reaction Ni(acac)2* → Ni(CH3C(O)CHC(CH2)O)(acac)* + H* on Ni/Si-terminated NiSi(111) precovered with 5.2 Cl per nm², 1.54 nm² cell, acac: acetylacetonate by rev-vdW-DF2 (remark: the layer rearranges into a higher form than its reference, and a lower one may exist; the search may have missed a lower arrangement of the layer) -> C-H separation at the saddle point for the dissociating bond 1.82 angstrom, TS imaginary mode frequency with a frozen slab (absolute value) 519 cm^-1, q_ads(TS), net Bader charge -1.65 e, ΔZPE‡ (forward) -0.19 eV
amorphous InGaO_x (In/Ga = 2/1), O atom (neighbours Ga at 1.85 Å (which has 5 O), Ga at 2.05 Å (5 O), In at 2.18 Å (6 O), In at 2.29 Å (7 O)), quenched structure 4, no defects by r²SCAN ΔSCF (remark: not checked against measurements; a learned potential made the glass) -> oxygen 1s core-level binding energy minus its mean value in the film without defects 0.35 eV
amorphous 5:1:6 indium-gallium-zinc oxide, O atom (bonded to 1 In and 3 Zn; 3.09 Å from the defect) at interstitial H (charge -1; as a hydroxyl; nearest metals Zn at 2.3 Å, In at 2.5 Å, Ga at 2.8 Å, In at 3.0 Å and Zn at 3.2 Å) by r2SCAN (remark: not checked against measurements; a learned potential made the glass; it may ionize in a larger cell; metals trap two of the electrons, and in HSE06 such forms are almost never as stable as charge +1; includes a lasting rearrangement of the glass; without the cell's charged background, about 0.2 eV higher per unit of positive charge; with the core hole its sign may differ) -> initial-state O 1s core-level binding energy shift relative to the O average in the defect-free film -0.62 eV, initial-state contribution to the O 1s binding energy shift, referenced to the same atom with no defect present -1.05 eV
Na₂Si₂O₅ glass, reaction Si-O + HF → Si-F + H-O of one molecule with one Si-O bond, one bond chosen as representative, 1.61 Å long, coordination 4 O at the attacked Si and 2 Si at the leaving O, angle at that O 162° by PBE0-D3(BJ) on r²SCAN+rVV10 geometries (remark: barely checked against measurements; a learned potential made the glass; other bonds change too; probably about 0.2 eV too low, to judge by coupled cluster on molecules; the search is unsure in glasses with a metal; includes the molecule's move from another atom, where it may react more easily; leaves out any barrier to the bond's final parting; a higher saddle may lie on the way) -> ETS − E(lowest state of the molecule beside the bond) 0.99 eV
SiH2Cl2 adsorbed on fluorinated anatase TiO2(001), with 4.7 terminal F per nm², coverage 0.78 per nm², intact by r²SCAN+rVV10 (remark: partly dissociated, with a bond stretched by over 18%; the real surface's reconstruction is left out; at best metastable, as a reacted form is lower in r2SCAN+rVV10) -> shortest Cl_ads–Ti_surf bond distance 2.36 angstrom, shortest H_ads–Ti_surf bond distance 2.03 angstrom, shortest Si_ads–O_surf bond distance 1.67 angstrom, largest Si-Cl bond length change upon adsorption 0.512 angstrom, largest Si-H bond length change upon adsorption 0.087 angstrom
substitutional C on the Si site near the Al₂O₃/4H-SiC(0001) interface, Si-face 4H-SiC (0001) with Al₂O₃, interface 1, site 1.0 Å inside the 4H-SiC bonded to 3 C atoms and 1 O atoms by HSE06 (remark: one site in one model; a metastable level; includes a wider rearrangement of the stack; this method missed its lab check; includes rebonding) -> fixed-geometry +2 → +1 level above the valence-band edge of 4H-SiC 1.94 eV, ionic relaxation energy in charge state +1 after a vertical transition from charge state +2 1.78 eV, ΔQ (+2/+1) 8.0 amu^½ Å
niobium (Im3̄m, cubic), interstitial Be diffusion by optB86b-vdW on r²SCAN geometries (remark: not checked against measurements) -> solution energy at the highest saddle point, relative to bulk Be 2.42 eV
monoclinic zirconia (P2₁/c, monoclinic), defect pair of Si incorporated on the Zr sublattice and N incorporated on the O sublattice, charge +2, spin 1/2, on the O site with 3 Zr at a mean 2.09 Å, about C1 symmetry, nucleus: Zr with 6 O at 2.05 to 2.28 Å and 1 N at 2.24 Å, 2.24 Å from the atom with the most spin by DD-PBE0 on HSE06 geometries (remark: the isotropic part lacks core polarization) -> ⁹¹Zr anisotropic hyperfine coupling constant b (A∥ = a + 2b) 0.59 MHz